Computed values

According to RPBE-D3//r²SCAN+rVV10, AlCl3 adsorbed on hydroxylated bixbyite In2O3(111) with 3.4 × 10¹⁴ bridging OH per cm² (coverage 0.56 per nm², reacted: split into AlCl2 (on O) and Cl (on In), 1 Al-Cl bond opened) (remark: not checked against measurements; counts from the monomer, though the vapour can be largely dimers; other products may be lower) has an adsorption energy of the reacted state relative to the gas-phase molecule (negative if exothermic) of -3.03 eV.
According to ωB97M-V//r²SCAN+rVV10, Cl2 adsorbed on Si(100)-(2×1), with one Cl on each dimer atom (coverage 0.85 per nm², reacted: split into 2 × Cl (on Si), 1 Cl-Cl bond opened) (remark: not checked against measurements; other products may be lower) has an adsorption energy of the reacted state relative to the gas-phase molecule (negative if exothermic) of -1.76 eV.
According to vdW-DF2, WCl6/(2×2)-O/Ir(111) with a quarter monolayer of fcc-site O (coverage 0.98 per nm², reacted: split into WCl5 (on Ir and O) and Cl (on Ir), 1 W-Cl bond opened) (remark: not checked against measurements; other products may be lower) has an adsorption energy of the reacted state relative to the gas-phase molecule (negative if exothermic) of -2.66 eV.
According to vdW-DF2, C2H2 on Ru(0001) with every fcc hollow filled by H (coverage 0.99 per nm², reacted: C2H3 (with H from the surface, on Ru)) (remark: not checked against measurements; other products may be lower) has an adsorption energy of the reacted state relative to the gas-phase molecule (negative if exothermic) of -1.12 eV.
According to rev-vdW-DF2//r²SCAN+rVV10, Si2Cl6 adsorbed on hydroxylated bixbyite Y2O3(111) with 3.1 × 10¹⁴ bridging OH per cm² (coverage 0.52 per nm², reacted: split into Si2Cl5 (on O and Y) and Cl (on Y), 1 Si-Cl bond opened) (remark: not checked against measurements; other products may be lower) has an adsorption energy of the reacted state relative to the gas-phase molecule (negative if exothermic) of -4.60 eV.
At the RPBE-D3//r²SCAN+rVV10 level, MoF6 adsorbed on the hydrogen-terminated Si0.5Ge0.5(100) surface with a (2×1) dimer reconstruction and a single H on each dimer atom (coverage 0.82 per nm², reacted: split into MoF4 (on Si) and 2 × F (on Si), 2 Mo-F bonds opened) (remark: not checked against measurements; one random arrangement of the alloy; other products may be lower) shows an adsorption energy of the reacted state relative to the gas-phase molecule (negative if exothermic) of -1.16 eV.
At the RPBE level, HF/θ-TaN(0001), bare Ta termination (coverage 1.12 per nm², reacted: split into F (on Ta) and H (on Ta), 1 F-H bond opened) (remark: the same calculation in r2SCAN+rVV10 missed its lab check; the surface is metastable, as it has a lower form) shows an adsorption energy of the reacted state relative to the gas-phase molecule (negative if exothermic) of -2.93 eV.
At the rev-vdW-DF2//r²SCAN+rVV10 level, SiH2I2 adsorbed on clean Ge(100)-(2×2), primitive cell, buckled dimers (coverage 0.78 per nm², reacted: split into SiH2I (on Ge) and I (on Ge), 1 I-Si bond opened) (remark: the same calculation in r2SCAN+rVV10 missed its lab check) shows an adsorption energy of the reacted state relative to the gas-phase molecule (negative if exothermic) of -2.04 eV.
At the RPBE level, MeSH adsorbed on bare Co(0001) (coverage 1.19 per nm², reacted: split into CH3S (on Co) and H (on Co), 1 S-H bond opened) (remark: the same calculation in r2SCAN+rVV10 missed its lab check; other products may be lower) shows an adsorption energy of the reacted state relative to the gas-phase molecule (negative if exothermic) of -1.35 eV.
According to r²SCAN+rVV10, trimethyl(pyrrolidino)silane adsorbed on bare RuO2(110) (coverage 0.85 per nm², reacted: its Si on 1 O, rearranged, and in the adsorbate 1 Si-C bond opened and 1 C-N bond formed) (remark: this method missed its lab check; the slab's magnetism is unchecked; the slab's magnetism is probably much exaggerated; other products may be lower) has an adsorption energy of the reacted state relative to the gas-phase molecule (negative if exothermic) of -2.90 eV.
According to r²SCAN+rVV10, NEt3 adsorbed on hydroxylated anatase TiO2(001), with 4.7 terminal OH per nm² (coverage 0.78 per nm², reacted: C6H16N (with H from the surface, unbound)) (remark: not checked against measurements; the real surface's reconstruction is left out; other products may be lower) has an adsorption energy of the reacted state relative to the gas-phase molecule (negative if exothermic) of -1.43 eV.
According to rev-vdW-DF2//r²SCAN+rVV10, SiMe3Cl adsorbed on hydroxylated β-Ga2O3(010), with 5.8 terminal OH and 5.8 bridging OH per nm² (coverage 0.73 per nm², reacted: split into SiC3H9 (on O) and Cl (on Ga), 1 Si-Cl bond opened) (remark: not checked against measurements; other products may be lower) has an adsorption energy of the reacted state relative to the gas-phase molecule (negative if exothermic) of -1.51 eV.
At the ωB97M-V//r²SCAN+rVV10 level, Al(NMe2)3 adsorbed on amorphous SiO2 with 4.1 OH per nm² (coverage 0.69 per nm², reacted: AlC6H20N3 (with H2 from the surface, on O)) (remark: the same calculation in r2SCAN+rVV10 missed its lab check; one small patch, and a learned potential made the glass; counts from the monomer, though the vapour can be largely dimers; the surface is metastable, as it has a lower form; other products may be lower) shows an adsorption energy of the reacted state relative to the gas-phase molecule (negative if exothermic) of -3.63 eV.
According to vdW-DF2, AlMeCl2 adsorbed on bare RuAl(110) (coverage 1.00 per nm², reacted: split into AlCH3Cl (on Ru) and Cl (on Al and Ru), 1 Al-Cl bond opened) (remark: the same calculation in r2SCAN+rVV10 missed its lab check; counts from the monomer, though the vapour can be largely dimers; other products may be lower) has an adsorption energy of the reacted state relative to the gas-phase molecule (negative if exothermic) of -1.27 eV.
At the RPBE-D3//r²SCAN+rVV10 level, the BCl3/GaN(10-10) adsorption system with a bare substrate (coverage 1.01 per nm², reacted: split into BCl2 (on N) and Cl (on Ga), 1 B-Cl bond opened) (remark: not checked against measurements; other products may be lower) shows an adsorption energy of the reacted state relative to the gas-phase molecule (negative if exothermic) of -2.88 eV.
According to RPBE-D3//r²SCAN+rVV10, XeF2 adsorption on fluorinated monoclinic HfO2(001), bridging F coverage 7.6 nm⁻² (coverage 0.95 per nm², reacted: split into Xe (unbound) and 2 × F (on Hf), 2 Xe-F bonds opened) (remark: not checked against measurements; one of several forms of this termination; the surface is metastable, as it has a lower form; other products may be lower) has an adsorption energy of the reacted state relative to the gas-phase molecule (negative if exothermic) of -0.97 eV.
At the ωB97M-V//r²SCAN+rVV10 level, HCl on an amorphous Al2O3 film surface with [OH] = 7.2 nm⁻² (coverage 0.90 per nm², reacted: split into Cl (on Al) and H (on O), 1 Cl-H bond opened) (remark: not checked against measurements; one small patch, and a learned potential made the glass; the surface is metastable, as it has a lower form; other products may be lower) shows an adsorption energy of the reacted state relative to the gas-phase molecule (negative if exothermic) of -1.40 eV.
At the vdW-DF2 level, SO2Cl2 adsorbed on bare Cu(111) (coverage 1.14 per nm², reacted: split into SO2 (on Cu) and 2 × Cl (on Cu), 2 S-Cl bonds opened) (remark: the same calculation in r2SCAN+rVV10 missed its lab check) shows an adsorption energy of the reacted state relative to the gas-phase molecule (negative if exothermic) of -3.85 eV.
According to rev-vdW-DF2//r²SCAN+rVV10, SiH2I2 on hydroxylated h-La2O3(0001) (10.0 OH/nm²) (coverage 0.83 per nm², reacted: split into SiH2I (on O) and I (on La), 1 I-Si bond opened) (remark: not checked against measurements; one of several forms of this termination; the surface is metastable, as it has a lower form; other products may be lower) has an adsorption energy of the reacted state relative to the gas-phase molecule (negative if exothermic) of -2.92 eV.
According to vdW-DF2, SF4 adsorbed on bare NiAl(110) (coverage 1.08 per nm², reacted: split into S (on Al and Ni), 2 × F (on Al and Ni) and 2 × F (on Al), 4 S-F bonds opened) (remark: the same calculation in r2SCAN+rVV10 missed its lab check; other products may be lower) has an adsorption energy of the reacted state relative to the gas-phase molecule (negative if exothermic) of -9.37 eV.
According to rev-vdW-DF2, CF2 on pristine TiN(111) with an outermost Ti layer (coverage 1.08 per nm², reacted: split into CF (on Ti) and F (on Ti), 1 C-F bond opened) (remark: the same calculation in r2SCAN+rVV10 missed its lab check; other products may be lower) has an adsorption energy of the reacted state relative to the gas-phase molecule (negative if exothermic) of -6.35 eV.
At the r²SCAN+rVV10 level, atomic fluorine adsorbed on the GaAs(110) surface with one OH on each topmost Ga atom and one H on each topmost As atom (coverage 0.74 per nm², reacted: HF (with H from the surface, unbound)) (remark: not checked against measurements; the surface is metastable, as it has a lower form; other products may be lower) shows an adsorption energy of the reacted state relative to the gas-phase molecule (negative if exothermic) of -3.66 eV.
According to vdW-DF2, HCl/(2×2)-O/Pt(111) with a quarter monolayer of fcc-site O (coverage 0.94 per nm², reacted: split into Cl (on Pt) and H (on O), 1 Cl-H bond opened) (remark: not checked against measurements; other products may be lower) has an adsorption energy of the reacted state relative to the gas-phase molecule (negative if exothermic) of -0.63 eV.
At the r²SCAN+rVV10 level, ZnEt2 adsorbed on bare Rh(111) (coverage 1.01 per nm², reacted: split into ZnC2H5 (on Rh) and C2H5 (on Rh), 1 Zn-C bond opened) (remark: this method missed its lab check) shows an adsorption energy of the reacted state relative to the gas-phase molecule (negative if exothermic) of -2.61 eV.